Simulation summary

C32H37BrO5 (P1); r²SCAN+rVV10; ⟨q_Bader⟩(C) 0.14 e; ⟨q_Bader⟩(H) 0.03 e; ⟨q_Bader⟩(O) -1.15 e; ⟨q_Bader⟩(Br) -0.08 e
RbU2O6 (Imma); r²SCAN+U; ⟨q_Bader⟩(Rb) 0.93 e; ⟨q_Bader⟩(U) 2.97 e; ⟨q_Bader⟩(O) -1.15 e
Co3Si (P63/mmc); DFT-r2SCAN; unscreened Drude plasma energy 4.85 eV; lowest principal unscreened plasma frequency 4.12 eV; lowest plasmon excitation energy 20.52 eV; localised surface plasmon Q factor (−ε1/ε2) for 633 nm light 0.18; αs (opaque sample) 35 %; T_lum (film thickness 10 nm) 19 %
RbCu3O2 (P-3m1); DFT-r2SCAN; r2SCAN band gap without spin-orbit coupling 1.62 eV
MoCr2Rh5 (I4/mmm); DFT-r2SCAN; Mo 4d orbital occupancy per atom 5.2; occupied Mo 4d band center relative to the Fermi level -2.99 eV; Cr 3d orbital occupancy per atom 4.9; occupied Cr 3d band center relative to the Fermi level -2.29 eV; Rh 4d orbital occupancy per atom 8.2; occupied Rh 4d band center relative to the Fermi level -3.15 eV
HfZrFeCu (F-43m); DFT-r2SCAN; logarithmic derivative of the magnetic moment with respect to volume 2.42; bulk modulus (K) 132 GPa
Y5Mg4Pd (P4/mmm); DFT-r2SCAN; 4d-projected local density of states at the Fermi level per eV per yttrium atom 1.05; 4d-projected local density of states at the Fermi level per eV per palladium atom 0.14
FrAuH2 (R-3m); r²SCAN+rVV10; energy separation between the two highest valence bands 1.20 eV
Li2In2GeS6 (Cc); DFT-r2SCAN; electron effective mass along an axis tilted 13 degrees from [101] 0.42 m₀; electron effective mass along an axis tilted 13 degrees from [10−1] 0.49 m₀; me* along b 0.51 m₀
Li6Mg3Tl (P21/m); DFT-r2SCAN; density of electronic states at εF 0.35 per eV per atom
Tl2IF5 (P-1); DFT-HSE06; calculated band gap Eg 3.34 eV
Hf3MnFe8 (R3m); DFT-r2SCAN; formation energy per atom -0.21 eV per atom